(010) RbKN₄ surface in C2/m, slab thickness = 8.9 Å by r²SCAN → γ_surf 0.3 J m⁻²
Ru3PtAl4 in Pmmm, Zn substituting for Al (next to 6 Al and 8 Ru), 1 in 16 by r²SCAN → ΔE_sub 1.8 eV
Ni₈Al in I4/mmm by HSE (remark: doubtful: it includes the strain energy of another functional's geometry) → ΔH_f -0.2 eV per atom
(001) MoCo₃ surface in Pmmn, slab thickness = 8.8 Å by EAM (force field) → γ_surf 2.3 J m⁻²
ilmenite-type lithium metaniobate, Co_{Li} center, 12.5% Co-doped by HISS (remark: doubtful) → computed widest band gap in the vicinity of the Fermi level 3.444 eV [measured: undoped LiNbO3 (trigonal, R3c): band gap = 4.0 eV]
(100) Sn₄GeTe₅ surface in I4, slab thickness = 4.9 Å by HSE → computed band gap 0.9 eV
BaSb₃ in C2/m, Bi_{Sb} center (3-fold site), substituted fraction x = 1/24 by MACE-MPA-0 (machine-learned potential) → ΔE_sub 0.1 eV
Pd2Ni6N in Fm-3m, (111) surface, 16.9 Å film by GGA-PBEsol → WF 5.3 eV
LaAg₃Al in I4mm, Sn_{Al} center, substituted fraction x = 1/5 by r²SCAN → lattice parameter along the a axis 4.653 Å, lattice parameter c 10.34 Å, average bond length at the dopant site (5 nearest neighbors) 2.778 Å, per-atom volume change ΔV/V_0 1.872 %
Y6Sb2As3Te in P-1, Mo substituting for Sb, 1 in 6 by HSE (remark: doubtful) → total spin magnetic moment of the cell 2.674 μB
Ga₈Te₃Se₅ in Cm by PBEsol+D3 → directional harmonic mean hole mass ⟨1/m_h*⟩⁻¹ 0.245 mₑ
Ce₂Ni₂Al₃Si₅ in Cm by PET-OMat-S (machine-learned potential) → atomic volume 16 Å^3/atom
NaGeP in R3m, neutral P vacancy, 48-atom cell by r²SCAN → mean outward NN displacement Δr around the defect -0.131 Å, maximum atomic displacement in the host lattice 0.136 Å
Ga₁₂Sn₃Sb₆Te₂S in Fmm2 by GGA-PBEsol (remark: doubtful: the smearing may have much effect on the result) → Voigt–Reuss–Hill shear modulus 25.74 GPa, Young's modulus E in the Hill approximation 65.20 GPa
(110) CdSbO₂Cl surface in P2₁/m, slab thickness = 9.9 Å by HSE → γ_surf 0.3 J m⁻²
B₂NP in R3m, neutral V_{B} center (site 4 of 4), relative to the pure elements, supercell of 32 atoms by PET-OMat-S (machine-learned potential) → ΔE_f 2.8 eV